{"formula": "β1-Cu3Al", "sg": "Fm-3m", "case": "-1.5% biaxial strain in the (110) plane", "xc": "WC", "volume [Å³/atom]": 12}
{"formula": "monoclinic C8H6S2", "sg": "P21/c", "xc": "CAM-B3LYP", "calculated lowest direct bandgap [eV]": 6.329}